Simulation summary

## PtSn5Se4 (I4/mmm)
r²SCAN+rVV10 results
remark: metallic, and in good metals electrons carry most of the heat
K/G: 2.50
longitudinal acoustic velocity: 3.59 km/s
shear wave velocity: 1.83 km/s
average elastic wave velocity v_m: 2.05 km/s
characteristic Debye temperature Θ: 210 K
κ_min: 0.47 W/m-K

## MoPd9Zn2 (P4/mmm)
DFT (r2SCAN) results
bare conduction-electron plasma energy E_p: 3.27 eV
smallest eigenvalue of the unscreened plasma frequency tensor: 2.14 eV
quasi-static Q_LSPR (−ε_1/ε_2) at 633 nm: 0.39
solar absorptance at zero transmittance: 33 %
visible light transmittance of a 10 nm film: 16 %
hyperbolic bandwidth: 0.00 eV

## Fe4CoRh (C2/m)
DFT (r2SCAN) results
bulk elastic modulus: 195 GPa

## BiCu3Ni4O12 (Im-3)
r²SCAN+U results
number of 3d electrons per nickel atom in filled states: 8.0
occupied Ni 3d band center relative to the Fermi level: -3.71 eV
number of 2p electrons per oxygen atom in filled states: 5.0
occupied O 2p band center relative to the Fermi level: -3.42 eV

## C13H15N2O5PS (P-1)
r²SCAN+rVV10 results
number of 2p electrons per carbon atom in filled states: 2.7
band center ε_2p − E_VBM of occupied C states: -5.02 eV
number of 1s electrons per hydrogen atom in filled states: 0.6
band center ε_1s − E_VBM of occupied H states: -5.29 eV
number of 3p electrons per phosphorus atom in filled states: 1.4
band center ε_3p − E_VBM of occupied P states: -5.54 eV

## ScMgPdIn (F-43m)
DFT (r2SCAN) results
number of 5p electrons per indium atom in filled states: 3.1
occupied In 5p band center relative to the Fermi level: -2.63 eV

## ordered Rb1.5K0.5O (C2/m)
r²SCAN+rVV10 results
VB1–VB2 splitting: 0.00 eV

## WNi4Ir (F-43m)
DFT (r2SCAN) results
optical dielectric constant (real part, 633 nm): -8.2
dielectric loss factor ε″ at 633 nm wavelength: 40